Computed values

With r2SCAN, we obtain for N-decorated O vacancy near the interface of amorphous SiO2 on amorphous InGaZnO4 (3.1 Å deep in a-InGaZnO4, measured from interface 2) (remark: one site in one model; shallow levels aren't counted; the passivant doesn't stay bonded at the defect; includes a wider rearrangement of the stack; a more oxidized form may be more stable; its depth differs with its charge) a stable charge with the Fermi level at the VBM of amorphous InGaZnO4 of 5 e and a stable charge with the Fermi level at the CBM of amorphous InGaZnO4 of -1 e.